{"formula": "t-phase HfO₂ (space group P42/nmc) with 6.25 cation% Ce", "case": "-1% biaxial strain relative to the polar phase's (001) plane, lowest-energy orientation for this phase, one Hf₃₀Ce₂O₆₄ SQS cell", "xc": "r2SCAN+rVV10", "mean Bader charge of Ce [e]": 2.42, "mean Bader charge of Hf [e]": 2.74, "mean Bader charge of O [e]": -1.36}